With AM05, we obtain for SnSTe (I212121) (remark: doubtful: it includes the strain energy of another functional's geometry) a formation energy of -0.17 eV per atom. With DFT (r2SCAN), we obtain for Nb8Au (I4/mmm) (+1% biaxial strain in the (001) plane) a strain normal to the (001) plane of -1.061 %. With BLYP+D3, we obtain for LuAgS2 (I4_1md) (pressure: 6 GPa) (remark: doubtful) a calculated band gap of 0.88 eV. Calculations on Sc6Se5 (C2/m) with DFT (PBEsol) yield a bulk modulus of 78 GPa. Calculations on Na3Ba2SrAsSb2 (Amm2) with DFT (LDA) (remark: doubtful: it includes the strain energy of another functional's geometry) yield a formation energy of -0.95 eV per atom. Calculations on CsCl-type YbIn with TPSS (remark: 4f levels left out) yield a calculated band gap of 0.00 eV. Calculations on Na2ScH5 (P4/mmm) with DFT (PBEsol) (remark: doubtful) yield a mean electronic relative permittivity of 3.514 and a long-wavelength refractive index (mean over directions) of 1.875. Calculations on CuMn2Se4 (Fd-3m) (spin arrangement: tetrahedral) with hybrid DFT (HSE06) yield a calculated band gap of 0.00 eV.